Computed values

formula, symmetry, system, theory, calculated VBM–CBM gap [eV], lab value
VSe, P63/mmc, on the lattice of NiSe, DFT (PBEsol), 0.00, -
cubic ZnSe, -, "under uniaxial strain of +2% in the [111] direction, other dimensions fixed", DFT (PBE), 1.11, unstrained ZnSe (F-43m): band gap 2.7 eV (bulk)
CsCl-type SrCd, -, "+1.12% shear, axes [001] and [110]", DFT (PBE), 0.00, -
NaCl-type AgCl, -, pressurized to 4 GPa, PBE+D3(BJ), 1.12, AgCl (Fm-3m) at ambient pressure: band gap 3.33 eV